Calculated properties

U4N7 in Fd-3m was studied in r2SCAN+rVV10, where its crystal density equals 11.76 g/cm³ and its cohesive energy equals 6.88 eV per atom.
Within r2SCANh, Ge51Pb in R3 is found to have a crystal density of 5.46 g/cm³ and a formation energy with respect to competing phases of 16 meV/atom.
Within r2SCAN+rVV10, diindium triselenide (In2Se3) in C2/m (non-spin-polarized) is found to have a crystal density of 5.72 g/cm³, a cohesive energy of 3.31 eV per atom and a total density of states (TDOS) at EF of 0.171 per eV per atom. Experiment gives In2Se3 (hexagonal) a density of 5.8 g/cm³ (298 K). Experiment gives In2Se3 (phase not stated) a cohesive energy of 3.05 eV per atom (heats of formation).
Within r2SCAN meta-GGA, O7W2 in I-4 is found to have a crystal density of 5.89 g/cm³, a formation energy with respect to competing phases of 19 meV/atom and a cohesive energy of 6.02 eV per atom.